1. VN (P-6m2), dissolved Ag, rich limits set by the pure elements or spontaneous vacancies, ignoring other compounds: RPBE on r²SCAN geometries (remark: the same calculation in r2SCAN missed its lab check; this route is in doubt) equilibrium activation energy for diffusion by the V vacancy mechanism, relative to its most stable site (V-rich limit) 6.21 eV, activation energy for N-vacancy-mediated diffusion at equilibrium under V-rich conditions, referenced to the most stable site 5.61 eV, activation energy for V-vacancy-mediated diffusion at equilibrium under N-rich conditions, referenced to the most stable site 4.26 eV, equilibrium activation energy for diffusion by the N vacancy mechanism, relative to its most stable site (N-rich limit) 11.44 eV